First-principles data

cubic intermetallic W₃Ru [Pm3̄m] by HISS -> density of states N(E) averaged over approximately EF ± 0.2 eV 0.778 states/eV per atom, mean Fermi speed 6.306 10⁵ m/s
cubic magnesium lutetium carbide (MgLu₃C) [Pm3̄m], on the lattice of MgY3C by LAK -> density of states N(E) averaged over approximately EF ± 0.2 eV 0.724 states/eV per atom
monoclinic Ga₂BAlN₃P [Pm] by SevenNet-l3i5 (machine-learned potential) (remark: without LO-TO splitting) -> highest optical phonon frequency at Γ 804 1/cm
trigonal Sn₄HfS₆Se₄ [P3m1], +0.75% biaxial strain in the (0001) plane by SOGGA -> calculated minimum direct band gap 0.834 eV
monoclinic zirconium vanadium chromium germanide (Zr₄VCr₃Ge₄) [C2/m] by r2SCAN (remark: doubtful) -> E_form -0.6 eV per atom
orthorhombic SnSiGe₂ [Pmm2] by PBEsol -> volume per atom 25 A^3/atom
tetragonal calcium nickel gold silicide (CaNiAuSi₂) [I4̄m2] by r2SCAN -> E_form -0.5 eV per atom
Sr2ZrTiO6 [C2/m], -1.6% biaxial strain in the (001) plane by r2SCAN -> volume per atom 13 A^3/atom